{"formula": "Ti2FeNi9", "sg": "P4/mmm", "xc": "r²SCAN", "ħω_p [eV]": 2.58, "root mean square (RMS) electron velocity on the Fermi surface [×10⁵ m/s]": 2.90, "electrical resistivity times electron MFP [×10⁻¹⁶ Ω m²]": 29.5, "ħω_p,min [eV]": 2.41, "largest intraband plasma frequency [eV]": 2.66, "ρλ product along the best axis [×10⁻¹⁶ Ω m²]": 26.4}
{"formula": "ZrRuGa5", "sg": "P4/mmm", "xc": "r²SCAN", "ħω_p [eV]": 5.33, "root mean square (RMS) electron velocity on the Fermi surface [×10⁵ m/s]": 7.42, "electrical resistivity times electron MFP [×10⁻¹⁶ Ω m²]": 13.5, "ħω_p,min [eV]": 4.87, "largest intraband plasma frequency [eV]": 5.55, "ρλ product along the best axis [×10⁻¹⁶ Ω m²]": 12.2}
{"formula": "MgNi3As2", "sg": "C2/m", "xc": "r²SCAN", "ħω_p [eV]": 2.52, "root mean square (RMS) electron velocity on the Fermi surface [×10⁵ m/s]": 2.75, "electrical resistivity times electron MFP [×10⁻¹⁶ Ω m²]": 23.4, "ħω_p,min [eV]": 2.05, "largest intraband plasma frequency [eV]": 3.06, "ρλ product along the best axis [×10⁻¹⁶ Ω m²]": 17.1}
{"formula": "Ca3Ag8Bi", "sg": "R3m", "xc": "r²SCAN", "ħω_p [eV]": 2.99, "root mean square (RMS) electron velocity on the Fermi surface [×10⁵ m/s]": 4.14, "electrical resistivity times electron MFP [×10⁻¹⁶ Ω m²]": 25.2, "ħω_p,min [eV]": 2.61, "largest intraband plasma frequency [eV]": 3.16, "ρλ product along the best axis [×10⁻¹⁶ Ω m²]": 23.4}
{"formula": "Zr2TaAl", "sg": "Pmmm", "xc": "r²SCAN", "ħω_p [eV]": 4.50, "root mean square (RMS) electron velocity on the Fermi surface [×10⁵ m/s]": 4.53, "electrical resistivity times electron MFP [×10⁻¹⁶ Ω m²]": 11.5, "ħω_p,min [eV]": 2.94, "largest intraband plasma frequency [eV]": 6.08, "ρλ product along the best axis [×10⁻¹⁶ Ω m²]": 6.49}
{"formula": "Mg2Pd5Si3", "sg": "Cmc21", "xc": "r²SCAN", "ħω_p [eV]": 3.85, "root mean square (RMS) electron velocity on the Fermi surface [×10⁵ m/s]": 5.40, "electrical resistivity times electron MFP [×10⁻¹⁶ Ω m²]": 19.5, "ħω_p,min [eV]": 2.76, "largest intraband plasma frequency [eV]": 4.90, "ρλ product along the best axis [×10⁻¹⁶ Ω m²]": 12.9}
{"formula": "Fe2VSe4", "sg": "Cm", "xc": "r²SCAN+rVV10", "ħω_p [eV]": 1.44, "root mean square (RMS) electron velocity on the Fermi surface [×10⁵ m/s]": 1.88, "electrical resistivity times electron MFP [×10⁻¹⁶ Ω m²]": 53.4, "ħω_p,min [eV]": 0.36, "largest intraband plasma frequency [eV]": 2.37, "ρλ product along the best axis [×10⁻¹⁶ Ω m²]": 20.2}
{"formula": "PaRuPt2", "sg": "P4/mmm", "xc": "r²SCAN", "ħω_p [eV]": 4.55, "root mean square (RMS) electron velocity on the Fermi surface [×10⁵ m/s]": 4.00, "electrical resistivity times electron MFP [×10⁻¹⁶ Ω m²]": 10.9, "ħω_p,min [eV]": 4.41, "largest intraband plasma frequency [eV]": 4.82, "ρλ product along the best axis [×10⁻¹⁶ Ω m²]": 9.05}
{"formula": "Ni2CuZn", "sg": "I4/mmm", "xc": "r²SCAN", "ħω_p [eV]": 6.04, "root mean square (RMS) electron velocity on the Fermi surface [×10⁵ m/s]": 5.39, "electrical resistivity times electron MFP [×10⁻¹⁶ Ω m²]": 7.77, "ħω_p,min [eV]": 5.63, "largest intraband plasma frequency [eV]": 6.80, "ρλ product along the best axis [×10⁻¹⁶ Ω m²]": 6.57}
{"formula": "NbIn2", "sg": "P4/mmm", "xc": "r²SCAN", "ħω_p [eV]": 4.22, "root mean square (RMS) electron velocity on the Fermi surface [×10⁵ m/s]": 6.81, "electrical resistivity times electron MFP [×10⁻¹⁶ Ω m²]": 19.4, "ħω_p,min [eV]": 1.92, "largest intraband plasma frequency [eV]": 4.98, "ρλ product along the best axis [×10⁻¹⁶ Ω m²]": 14.0}
{"formula": "AuGe3Te4", "sg": "Imm2", "xc": "r²SCAN+rVV10", "ħω_p [eV]": 4.58, "root mean square (RMS) electron velocity on the Fermi surface [×10⁵ m/s]": 8.20, "electrical resistivity times electron MFP [×10⁻¹⁶ Ω m²]": 20.2, "ħω_p,min [eV]": 3.40, "largest intraband plasma frequency [eV]": 6.12, "ρλ product along the best axis [×10⁻¹⁶ Ω m²]": 12.3}
{"formula": "Ta5Ni4P4", "sg": "I4/m", "xc": "r²SCAN", "ħω_p [eV]": 2.47, "root mean square (RMS) electron velocity on the Fermi surface [×10⁵ m/s]": 2.97, "electrical resistivity times electron MFP [×10⁻¹⁶ Ω m²]": 25.0, "ħω_p,min [eV]": 2.37, "largest intraband plasma frequency [eV]": 2.67, "ρλ product along the best axis [×10⁻¹⁶ Ω m²]": 21.8}